{"formula": "SiF3N(CH3)2 on Si-terminated CoSi2(111)", "xc": "rev-vdW-DF2", "C–N bond length in the adsorbate [Å]": 1.48, "N–Si bond length in the adsorbate [Å]": 1.73, "longest Si-F bond length in the adsorbate [Å]": 1.59}
{"formula": "Ta((CH3)3CN)N adsorbed on N-terminated ε-TaN(10-11)", "xc": "rev-vdW-DF2", "C–N bond length in the adsorbate [Å]": 1.47}